Formula & Symmetry & Theory & Remark & Formation enthalpy [eV atom⁻¹] \\
\hline
rhombohedral Ag$_2$Cu$_5$ & R$\bar{3}$m, rhombohedral & BEEF-vdW & doubtful: it includes the strain energy of another functional's geometry & 0.11 \\
monoclinic SnNi$_2$SeS$_2$ & C2/m, monoclinic & HSE06 & doubtful: it includes the strain energy of another functional's geometry & -0.41 \\
tetragonal PbSnO$_3$ & P4/mbm, tetragonal & MACE-MPA-0 (machine-learned potential) & - & -1.53 \\
WMo4Ge3 & I4/mcm & r2SCAN & - & -0.05 \\
monoclinic In$_4$BP$_2$Sb$_3$ & C2, monoclinic & optB88-vdW & doubtful: it includes the strain energy of another functional's geometry & 0.34 \\
trigonal PoPBr & P3m1, trigonal & HSE06+D3(BJ) & - & -0.11 \\
orthorhombic BeZn$_2$SeTe$_2$ & Imm2, orthorhombic & SevenNet-0+D3(BJ) (machine-learned potential) & - & -0.44 \\
La3Rh4Ga4 & Immm & r2SCAN & - & -0.86 \\
Ag1 Br2 Cl2 Tl1 & Cm & rev-vdW-DF2 & - & -0.68 \\
hexagonal Ba$_2$SrI$_6$ & P$\bar{6}$2m, hexagonal & HSE06 & - & -2.04 \\
monoclinic Ba$_3$SnTe$_3$S & Cm, monoclinic & PET-OMAD-S (machine-learned potential) & - & -1.41 \\
monoclinic Ag$_2$In$_2$Te$_3$S & C2, monoclinic & r2SCAN & doubtful: it includes the strain energy of another functional's geometry & -0.41 \\
tetragonal W$_5$Se$_2$ & I4/mmm, tetragonal & rVV10 & - & 0.09 \\
rhombohedral PbSiC$_2$ & R3m, rhombohedral & RPA@r²SCAN & - & 0.94 \\
SrFeRhAs2 & C2 & r²SCAN-L & doubtful: it includes the strain energy of another functional's geometry & -0.67 \\
orthorhombic Zr$_3$Ga$_4$ & Immm, orthorhombic & PBEsol & - & -0.64 \\
SrSbO3 & C2/m & rSCAN & - & -2.27 \\
rhombohedral Sr$_3$Bi$_2$Se$_4$Te$_2$ & R$\bar{3}$m, rhombohedral & r²SCAN+D3(BJ) & - & -1.45 \\
orthorhombic HfTi$_2$SiO$_8$ & Immm, orthorhombic & SevenNet-0+D3(BJ) (machine-learned potential) & - & -3.08 \\
rhombohedral ordered HgSi$_{0.25}$Ge$_{0.75}$ & R3m, rhombohedral & r²SCAN-L & doubtful: it includes the strain energy of another functional's geometry & 0.34 \\
cubic TaRuFeIn & F$\bar{4}$3m, cubic & PBEsol & - & -0.17 \\
Hf3NbO8 & Cmmm & HSE06 & doubtful: it includes the strain energy of another functional's geometry & -3.23 \\
MgBi2O6 & P42/mnm & MACE-MPA-0 (machine-learned potential) & - & -1.42 \\
TaWMo4CuIr & Pmm2 & HSE06 & - & 0.05 \\